Calculated properties

1. Nb6AlSb (Pm-3, No. 200), +1.5% [111] uniaxial strain: SCAN electronic density of states near the Fermi level (within about 0.2 eV) 1.293 states/eV per atom
2. rock-salt TiN (Fm-3m), +4.5% shear strain between [001] and [110]: DFT-r2SCAN electronic density of states near the Fermi level (within about 0.2 eV) 0.409 states/eV per atom, average Fermi velocity 7.199 10⁵ m/s, elastic strain energy 10.77 meV per atom, τ_shear 8.110 GPa
3. La3InB (Pm-3m): DFT-PBE electronic density of states near the Fermi level (within about 0.2 eV) 1.024 states/eV per atom, Voigt–Reuss–Hill shear modulus 23.14 GPa, polycrystalline Young's modulus (Hill) 59.28 GPa, c11 74.04 GPa, c12 30.53 GPa, c44 24.12 GPa
4. CoNi3Si4 (R3, No. 146), ε_biax = -1.5% in the (0001) plane: DFT-PBE electronic density of states near the Fermi level (within about 0.2 eV) 0.266 states/eV per atom
5. ZnGeN2 (P-6m2, No. 187): r2SCAN+rVV10 electronic density of states near the Fermi level (within about 0.2 eV) 0.351 states/eV per atom, average Fermi velocity 3.317 10⁵ m/s
6. Os2FeSn (Fm-3m, No. 225): DFT (LDA) electronic density of states near the Fermi level (within about 0.2 eV) 1.161 states/eV per atom, average Fermi velocity 2.717 10⁵ m/s, spin polarization P close to the Fermi level 5.11 %, maximum site-projected spin moment 2.565 μ_B
7. HfTaN2 (P-6m2, No. 187), 6 GPa: DFT-PBEsol electronic density of states near the Fermi level (within about 0.2 eV) 0.313 states/eV per atom, average Fermi velocity 5.062 10⁵ m/s
8. SiGe (P63/mmc, No. 194): DFT-PBEsol (remark: doubtful) electronic density of states near the Fermi level (within about 0.2 eV) 0.339 states/eV per atom
9. Nb4AsP3 (Pmm2), -1% biaxial strain in the (001) plane: DFT (LDA) electronic density of states near the Fermi level (within about 0.2 eV) 0.170 states/eV per atom
10. Sn3Ge5 (Cm, No. 8), +6.75% [010]/[100] shear strain: DFT-r2SCAN electronic density of states near the Fermi level (within about 0.2 eV) 0.122 states/eV per atom, elastic strain energy 10.97 meV per atom, τ_shear 1.875 GPa
11. DyPtBi (F-43m), -0.5% biaxial strain in the (001) plane: AM05+U (remark: doubtful: the cells may be in different spin or electronic states, so their differences needn't come from the stated change) electronic density of states near the Fermi level (within about 0.2 eV) 1.716 states/eV per atom, average Fermi velocity 1.130 10⁵ m/s, spin polarization P close to the Fermi level -82.10 %, maximum site-projected spin moment 4.577 μ_B
12. CuS (P42/mmc, No. 131), +1.5% [110] uniaxial strain: PW91 electronic density of states near the Fermi level (within about 0.2 eV) 0.390 states/eV per atom, average Fermi velocity 6.229 10⁵ m/s
13. MnCoAgGe (F-43m): DFT-PBEsol electronic density of states near the Fermi level (within about 0.2 eV) 0.824 states/eV per atom, average Fermi velocity 3.478 10⁵ m/s, spin polarization P close to the Fermi level -31.67 %, maximum site-projected spin moment 3.378 μ_B
14. Ni3Al (Fm-3m, No. 225), 6 GPa: DFT (LDA) electronic density of states near the Fermi level (within about 0.2 eV) 0.644 states/eV per atom, average Fermi velocity 3.334 10⁵ m/s
15. HfTiC (R3m): DFT-PBE electronic density of states near the Fermi level (within about 0.2 eV) 0.617 states/eV per atom, average Fermi velocity 3.122 10⁵ m/s, directionally averaged bare plasma frequency 3.675 eV, basal-plane Drude plasma energy ħω_p 3.969 eV, Drude plasma frequency for light polarized along c 3.003 eV, direction-averaged ρλ 13.15 10⁻¹⁶ Ω m²
16. ZrTi2N2O (I4mm, No. 107), +1.5% biaxial (100) strain at constant perpendicular cell length: DFT-r2SCAN electronic density of states near the Fermi level (within about 0.2 eV) 0.488 states/eV per atom, elastic strain energy 7.993 meV per atom, average of the two in-plane principal stresses (tension taken as positive) 7.770 GPa